Computed values

Crystal & Symmetry & System & Functional & Result \\
\hline
orthorhombic Fe5Ir7 & Cmmm, no. 65 & - & time-dependent r²SCAN & energy loss at the strongest EEL peak by time-dependent density functional theory 30.8 eV \\
orthorhombic Y3Te2 & Pnma, no. 62 & - & DFT (r2SCAN) & calculated density 6.04 g cm⁻³; formation energy ΔE_cp relative to the most competing phases -4 meV atom⁻¹; cohesive energy E_c 4.63 eV atom⁻¹; N(E_F) 0.38 per eV per atom \\
tetragonal LaInO & P4/nmm, no. 129 & temperature: 300 & DFT (r2SCAN) & four-phonon scattering fraction for heat-carrying modes at 300 K from the Boltzmann transport equation with r2SCAN 12.0 %; mean free path above which phonons carry half of the heat at 300 K (Boltzmann transport, r²SCAN) 3.5 nm \\
orthorhombic Mg2ZnSe2S & Cmc21, no. 36 & - & DFT (r2SCAN) & ε_elec from r2SCAN 4.63 \\